1. SiGe (space group F-43m) doped with V to 1.5×10²¹ cm⁻³ (6.25% substitution of Ge), ordered-alloy model without spin-orbit coupling, periodic arrangement of neutral dopant atoms, undoped bulk r2SCAN cell dimensions: HSE06 on r2SCAN geometries (remark: not checked against measurements; its carriers are neither clearly free nor bound; the valence band edge is ill-defined) mean position of the minority-spin V d resonance in the conduction band with respect to the valence band top 2.21 eV, bottom of the minority-spin vanadium d level in the conduction band above the valence band edge 2.05 eV, maximum energy of the minority-spin V d level within the conduction band above the VBM 2.28 eV, filling of the minority-spin CB level with V d character 0.0 %, minority-spin V d conduction-band level weight on V 38 %
2. amorphous InGaZnO4, Zn atom (bonded to 5 O; 3.53 Å from the defect) at an O vacancy with one H 3.4 Å away (charge -1; as H on metal; the missing O was bonded to 3 In and 1 Ga; the metals nearest to the vacant site are Ga at 1.5 Å, Zn at 1.9 Å, Ga at 2.2 Å, Zn at 3.2 Å and Ga at 3.3 Å): r2SCAN (remark: not checked against measurements; a learned potential made the glass; metals trap two of the electrons, and in HSE06 such forms are almost never as stable as charge +1; without the cell's charged background, about 0.2 eV higher per unit of positive charge; with the core hole its sign may differ) Zn 1s binding energy shift in the initial-state approximation, relative to the Zn mean in the pristine film -0.06 eV, initial-state Zn 1s core-level binding energy shift relative to the same atom in the defect-free structure 0.02 eV
3. reconstructed (101) surface of α-cristobalite SiO2 with NH2, in which 4.9 NH2 per nm² have been replaced by F, reaction NH2(surface) + 1/2 F2(g) → F(surface) + 1/2 N2(g) + H2(g), 1.63 nm² surface cell: HSE06//r2SCAN+rVV10 (remark: not checked against measurements; a rebuilt layer, which a real surface needn't reach; the surface is metastable, as it has a lower form) ΔEr averaged over coverage from 0 to this value -2.60 eV
4. the reaction SiI2OCH3* → CH3O* + SiI2* on Si-terminated HfSi(210) (axes b < c < a): r2SCAN+rVV10//rev-vdW-DF2 (remark: not checked against measurements) reaction energy at infinite separation of the adsorbed species -0.02 eV
5. ligand-exchange pathway from Rh(CH2CHCH2)(CO)2 + In(CH3)3 to Rh(CH3)(CO)2 + In(CH2CHCH2)(CH3)2 in the gas phase: ωB97X-D3(BJ) Rh-C distance (new bond, first product) 2.04 angstrom, Mayer bond order between the newly bonded Rh and C atoms in the first product 0.86, Hirshfeld atomic charge of rhodium in product 1 0.23 e, newly formed In–C bond distance in product 2 2.18 angstrom, Mayer bond order of the new In-C bond in the second product 1.17, Hirshfeld charge of the indium atom in the second product 0.56 e
6. alpha-Al2O3 (R-3c), Cr_{Al} defect, charge -1, spin 2, about C1 symmetry, nucleus: O with 3 Al at 1.81 to 1.93 Å and 1 Cr at 2.17 Å, 2.17 Å from the atom with the most spin: DD-PBE0 on HSE06 geometries ¹⁷O Fermi contact term -7.93 MHz, anisotropic part b of the ¹⁷O hyperfine interaction (A∥ = a_iso + 2b) -1.05 MHz, oxygen-17 quadrupole coupling constant (QCC) 2.69 MHz, Voronoi spin population of the atom 0.043 electrons
7. the reaction Ru(cymene)(tmm)* → Ru(CH2C(CH)CH2)(cymene)* + H* on Ru(0001) precovered with 7.5 CO per nm², 1.59 nm² cell, cymene: p-cymene, tmm: trimethylenemethane: RPBE//rev-vdW-DF2 (remark: a lower path may have been missed; any barrier to entering the layer is left out) ETS − E(gas-phase reactant) 1.98 eV
8. fluorinated (-111) surface of monoclinic HfO2 with 18.3 F atoms per nm², surface Hf atom (bonded to 3 O and 4 F, and to S of the adsorbate; 2.1 Å below the adsorbate-free surface's top heavy atom) beside intact adsorbed MeSH, surface concentration Γ = 0.76 nm⁻²: r2SCAN ΔSCF on r2SCAN+rVV10 geometries (remark: its lab check passed, but had no case like this; the surface is metastable, as it has a lower form; its calibration, in a metal, may not carry over; a bond of the surface opens; less sure for a transition metal in a compound) Hf 4f7/2 BE (vs. E_vac of the adsorbate-free surface, one-point calibration to experiment) 24.67 eV
9. Os (P6_3/mmc), F–vacancy complex, vacancies in thermal equilibrium, F2 partial pressure of 1 bar, neglecting compound formation: RPBE on rescaled r2SCAN geometries (remark: not checked against measurements) log10 of the fluorine solubility (atoms per host atom) at 100 °C -48.7, log10 of the fluorine solubility (atoms per host atom) at 400 °C -28.8, log10 of the fluorine solubility (atoms per host atom) at 800 °C -19.4
10. one N atom on free-standing graphene with a divacancy whose 4 rim atoms are replaced by O, at the transition state for passing through: RPBE-D3(0) on r2SCAN+rVV10 geometries (remark: bonds of the sheet break open; the spin state depends on the k-mesh) total spin magnetic moment 0.00 Bohr magnetons
11. polar orthorhombic (Pca21) Hf0.5Zr0.5O2 with Ba on 6.25% of the cation sites and compensating vacancies on 3.12% of the O sites, (001) film at -2% biaxial strain, one quasi-random Hf15Zr15Ba2O62 cell, uniform polarization reversal with oxygen crossing the cation planes, through Pbcm: r2SCAN+rVV10 mean anion–cation relative displacement 0.622 angstrom, path-averaged effective charge of an anion -1.99 e
12. intermediate in the gas-phase formation of Ta(C2H5)(CH3)2Cl2 and Zn(C2H5)(CH3) from Ta(CH3)3Cl2 and Zn(C2H5)2 via ligand exchange, spin singlet, new bonds made and old ones not yet broken, off-path: ωB97X-D3(BJ) Zn–C distance (bond formed in the reaction) 2.23 angstrom, Mayer bond index of the Zn-C bond that the reaction creates 0.35
13. amorphous ternary oxide containing gallium and zinc in a mole ratio of 2 to 1, O atom (bonded to 2 Ga and 1 Zn; to 3 Ga and 1 Zn without the defect; 3.59 Å from the defect) at an O vacancy (charge +2; the missing O was bonded to 2 Ga and 1 Zn; nearest metals Zn at 1.7 Å, Ga at 2.2 Å, Ga at 2.6 Å, Ga at 3.1 Å and Zn at 3.1 Å): r2SCAN (remark: not checked against measurements; a learned potential made the glass; includes a lasting rearrangement of the glass; without the cell's charged background, about 0.2 eV higher per unit of positive charge; with the core hole its sign may differ) O 1s binding energy shift in the initial-state approximation, relative to the O mean in the pristine film -0.38 eV, initial-state O 1s core-level binding energy shift relative to the same atom in the defect-free structure -0.80 eV
14. H3PO4-induced splitting of the Si–N bond in a water-solvated silicon nitride cluster (Si(NH2)2(OH)-NHSiH3), cluster-continuum, 1 added explicit waters, etchant at 1 M, addition–elimination via an adduct: r2SCAN-D4/SMD//B3LYP-D4 (remark: this method missed its lab check; the vibrations don't confirm a saddle) ΔG‡(TS1) vs. separated reactants (Si–O formation + H transfer, 25 °C) -4.8 kJ mol⁻¹
15. Pd in place of one Si atom in the top plane of the Si-terminated PtSi(011) surface, axes b < a < c: RPBE on rescaled rev-vdW-DF2 geometries (remark: the same calculation in rev-vdW-DF2 missed its lab check on pure metals) substitutional formation energy E_form (Pd supplied by solid palladium, Si removed to solid silicon) 0.53 eV, segregation energy relative to the equivalent site 5.1 Å below the surface (negative if this site is favored) -0.36 eV
16. 4H-SiC (P6_3mc), Sc_{Si}–F_{C} complex, 4H polytype, charge +1, spin 1/2, on the hexagonal site of C and the quasi-cubic site of Si, about Cs symmetry, nucleus: C with 4 Si at 1.85 to 1.91 Å and 1 Sc at 2.94 Å, 1.85 Å from the atom with the most spin: DD-PBE0 on HSE06 geometries isotropic HFCC for ¹³C 25.9 MHz, dipolar part of the ¹³C hyperfine interaction, (A∥ − A_iso)/2 7.17 MHz, Voronoi spin population of the atom 0.073 electrons
17. θ-CuAl2(001)/WC-type TaN(0001) coincidence interface with Al and Ta terminations respectively, P on an Al site, area per solute 1.08 nm², supercell with 3:15 surface cells, rotation angle 15°, in-plane strains in TaN of 0.1% and -3.7%: r2SCAN (remark: not checked against measurements; an idealized interface, with no sites tried inside the TaN) E_seg,min (from a substitutional site in bulk CuAl2, negative if bound) -0.82 eV
18. Zn0.67Mg0.33O (wurtzite), Sc content 8.33% of cation sites, compensating cation vacancies 4.17% of cation sites, fully relaxed, single Zn26Mg16Sc4O48 SQS: PBEsol (remark: not checked against measurements) c-axis longitudinal speed of sound under open-circuit conditions 5.92 km/s
19. (2×1) Si(100) with one hydrogen atom chemisorbed on each atom of the surface dimers, etch step F2(g) → F (on a further Si and a further Si) + F (on the site's own Si), with the surface's Si-Si parted (the first reaction of F2 near the Si-Si dimer bond of (*Si)2(*SiH)SiH; biaxially strained by +2%), 1.23 nm² surface cell: r2SCAN+rVV10 ΔZPE of reaction, from isolated reactants to product 0.05 eV
20. C replacing O, with added H, close to the interface of the a-SiO2/a-InGaZnO4 heterostructure, model no. 2, 6.6 Å into the a-InGaZnO4 from interface 1: HISS (remark: one site in one model; a metastable level in HSE06; the glass itself may hold the carrier; includes a wider rearrangement of the stack; the same calculation in HSE06 missed its lab check) thermodynamic transition level ε(+2/+1) relative to the valence band maximum of amorphous InGaZnO4 2.74 eV
21. single F adatom on clean ZrN(100): r2SCAN+rVV10 (remark: the program warned about an electronic state) shortest distance to an Zr atom at the transition state of the lowest-barrier hop 2.28 angstrom, Δz from the clean surface's topmost atom, at the saddle point of the hop with the lowest activation energy 1.69 angstrom, net Bader charge at the saddle point of the lowest-energy hopping path -0.81 e, magnitude of the adatom's Hirshfeld spin moment at the transition state of the lowest-barrier hop 0.00 Bohr magnetons
22. a-In–Ga–Zn–O with cation ratio In:Ga:Zn = 1:3:6, metal atom (of those within 4 Å) whose 1s level changes most at an O vacancy (charge +2): r2SCAN ΔSCF (remark: not checked against measurements; a learned potential made the glass; without the cell's charged background, about 0.2 eV higher per unit of positive charge; most sites include a lasting rearrangement of the glass) Ga 2p ⟨ΔEb⟩ over 7 Ga sites (zero at the mean Ga binding energy of the film without defects) 0.42 eV, minimum Ga 2p core-level binding-energy shift over 7 Ga sites (relative to the Ga mean in the defect-free film) -0.18 eV, ΔBE(Ga 2p) relative to the Ga mean in the defect-free film (max of 7 Ga sites) 0.78 eV, In 3d ⟨ΔEb⟩ over 6 In sites (zero at the mean In binding energy of the film without defects) 0.47 eV, minimum In 3d core-level binding-energy shift over 6 In sites (relative to the In mean in the defect-free film) 0.14 eV, ΔBE(In 3d) relative to the In mean in the defect-free film (max of 6 In sites) 0.67 eV
23. P63mc GaN containing 2.7×10²¹ cm⁻³ of Zr_Ga substitutional defects (6.25% of Ga sites), neutral dopants in a periodic supercell, undoped r2SCAN lattice parameters, without SOC: HSE06 on r2SCAN geometries (remark: this method missed its lab check; dopant states pin the Fermi level, so the carrier count is an estimate) EF relative to the VB edge 4.733 eV, blue shift of the absorption edge 1.778 eV, optical m* for n-type carriers 0.517 m_0, bare plasma frequency ωp 2.20 eV
24. monoclinic ZrO2 (P21/c), As on Zr's site, net spin 0 μB at charge +1 and 1 μB at charge 0: DD-r2SCAN (remark: one charge is never the lowest (negative U); one vibration describes it poorly; the carrier changes its orbital on the way; such barriers missed their lab check, and real ones can be far lower) Marcus-theory energy barrier to electron capture, initial charge +1 0.05 eV